First-principles data

Calculations on low-temperature ludwigite Fe3O2(BO3) with r²SCAN+U yield a computed band gap of 0.43 eV. With HSE, we obtain for TlFeTiS3 (space group P-1) a computed band gap of 1.12 eV. Calculations on Sr2Pt2Ge (space group Fdd2) with HSE yield a computed band gap of 0.00 eV. With HSE, we obtain for Y4RuSe3 (space group Cmmm) a computed band gap of 0.00 eV. With HSE, we obtain for BaAsSe3 (space group P2_1/c) a computed band gap of 2.42 eV. With HSE, we obtain for Ti2ON2 (space group P1) a computed band gap of 2.01 eV. With HSE, we obtain for Ta2CSe2 (space group R-3m) a computed band gap of 0.00 eV. With r²SCAN+rVV10, we obtain for TlPdH2F8 (space group P-1) a computed band gap of 1.05 eV. With HSE, we obtain for K3AsO3Se (space group P2_1/m) a computed band gap of 4.02 eV. Calculations on Rb2CaEuBi2 (space group P-4m2) with HSE yield a computed band gap of 1.34 eV. With HSE, we obtain for C7H5NSSe (space group P21/c) a computed band gap of 3.24 eV. With HSE, we obtain for MgCdSe2 (space group Cm) a computed band gap of 2.48 eV. Calculations on Ba7Sn3O2 (space group Cmmm) with HSE yield a computed band gap of 0.00 eV. Calculations on C12H11ClFeO (space group P21) with HSE yield a computed band gap of 3.92 eV. With HSE, we obtain for Nb3SbTe3 (space group P6_3/m) a computed band gap of 0.00 eV. Calculations on ScVRh4Ga2 (space group P4/mmm) with r²SCAN yield a computed band gap of 0.00 eV. Calculations on Ga2TeSe2 (space group Cc) with HSE yield a computed band gap of 1.13 eV. With HSE, we obtain for Ba2InSbAs (space group P2_1/m) a computed band gap of 0.00 eV. With HSE, we obtain for C5H12MgN2O9 (space group P-1) a computed band gap of 3.79 eV. Calculations on ZrAuIn (space group F-43m) with HSE yield a computed band gap of 0.68 eV. With HSE, we obtain for CuCr2(P2O7)2 (space group P2_1/c) a computed band gap of 3.75 eV. With HSE, we obtain for Cs2Sn(IO3)6 (space group R-3) a computed band gap of 4.61 eV. With HSE, we obtain for C16H15N3 (space group P-1) a computed band gap of 3.03 eV. Calculations on ScMgSi (space group I4/mmm) with r²SCAN yield a computed band gap of 0.00 eV. Calculations on In3AlSb4 (space group I-42m) with GW (G0W0 from r²SCAN) yield a computed band gap of 0.82 eV. Calculations on La2GeS5 (space group P2_1/c) with HSE yield a computed band gap of 3.02 eV. With r²SCAN, we obtain for Gd4Si2O7S3 (space group I41/amd) a computed band gap of 2.44 eV. With HSE, we obtain for C11H13NO3 (space group P2_1) a computed band gap of 3.90 eV. Calculations on LiVO(CO3) (space group P2_1/c) with r²SCAN+U yield a computed band gap of 1.22 eV. With HSE, we obtain for CsPaOBr4 (space group C2/m) a computed band gap of 3.70 eV. With HSE, we obtain for Mg2ZnRuO6 (space group R3) a computed band gap of 0.65 eV. With HSE, we obtain for LiBaAgS2 (space group Cmme) a computed band gap of 2.22 eV.